| crystal | symmetry | method | remark | energy of mixing from Cu3Ag3Al2 and Ni3Ag3Al2 in the Pmm2 structure [meV/atom] |
|---|---|---|---|---|
| Cu₂NiAg₃Al₂ | Pm | MACE-MPA-0 (machine-learned potential) | - | -3.954 |
| CuNi₂Ag₃Al₂ | Pmm2 | HSEsol | doubtful: it includes the strain energy of another functional's geometry | -13.03 |